Simulation summary

[hybrid DFT (HSE06)] BaPbRuGe2 (space group I4mm): formation energy = -0.31 eV per atom
[DFT (r2SCAN)] La4PdPt3Si4 (space group C2), +2% biaxial strain in the (001) plane, other dimensions held: theoretical band gap = 0.00 eV
[DFT (r2SCAN)] Fe2Pt (space group P-3m1), at 10 GPa: density of states within about 0.2 eV of the Fermi level = 0.965 states/eV per atom, spin polarisation near the Fermi level = -71.68 %, largest spin moment on one atom = 3.107 μB
[PET-OMat-S (machine-learned potential)] AuSn5Sb4 (space group I4/mmm): volume = 28.5 Å³ per atom
[hybrid DFT (HSE06)] Cu₂HgHfS₃Se (space group #8) (remark: doubtful: it includes the strain energy of another functional's geometry): formation energy = -0.73 eV per atom
[MACE-MPA-0 (machine-learned potential)] TiCr₂B₄ (space group #71): lowest optical phonon at the zone centre (negative if imaginary) = 205.7 cm⁻¹
[DFT-PBEsol] Fe₂Ru₉Zn (space group #123): theoretical band gap = 0.00 eV
[r²SCAN+rVV10] PoSe₂ (space group #166): lowest optical phonon at the zone centre (negative if imaginary) = 16.44 cm⁻¹
[hybrid DFT (HSE06)] CrCo₂Sn (space group #225): net magnetic moment = 1.14 μB per atom
[DFT (LDA)] C4H10Se (space group P1) (remark: doubtful: it includes the strain energy of another functional's geometry): formation energy = -0.24 eV per atom
[DFT-PBEsol] MgCdZn₂O₄ (space group #121): mean electron effective mass = 0.17 electron masses
[HSEsol+SOC] Pt₅PbP (space group #123), +2.4% (110) biaxial strain: theoretical band gap = 0.00 eV